Calculated properties

PBEsol gives transport of a substitutional Mg atom with an accompanying vacancy on the Ru sublattice along the Σ3 (111)[1-10] symmetric tilt grain boundary of CsCl-prototype RuAl (remark: not checked against measurements) a segregation energy referenced to the identical defect in bulk RuAl (negative values favor segregation) of -1.35 eV.